First-principles data

Compound & Space group & Functional & Density of states at the Fermi energy [per eV per atom] \\
\hline
tetragonal CCaMn & P4/nmm & r2SCAN+rVV10 & 0.25 \\
tetragonal As$_{2}$FeIrSr & I$\bar{4}$m2 & r2SCAN & 0.63 \\
tetragonal Ir$_{4}$Pr$_{5}$Sn$_{10}$ & P4/mbm & r2SCAN & 0.42 \\
monoclinic calcium pernitride & C2/c & r2SCAN & 0.17 \\
tetragonal MgPd$_{4}$V & P4/mmm & r2SCAN & 0.72 \\
Hf6BBi2 & P-62m & r2SCAN & 0.29 \\
tetragonal CaPt$_{2}$SiSn & P4/nmm & r2SCAN & 0.40 \\
tetragonal Nb$_{2}$Pd$_{9}$Y & I4/mmm & r2SCAN & 0.31 \\